Task: estimate the GGA-PBEsol result for the band of the antisymmetric Ru-C stretch of CH bonded to two C and Ru (mixed with the skeletal bend at CH bonded to two C and Ru; one mode per cell) at the reacting site before the step O-Ru(C5H5)* + HCOOH → O-Ru(O2CH)* + CpH (earlier: RuCp2 binds at O-H and loses Cp as CpH) on α-cristobalite SiO<sub>2</sub>(101) surface with 4.9 single silanol groups per nm² (cell covering 1.6 square nanometres).
Answer: average length of the stretching bonds 2.078 angstrom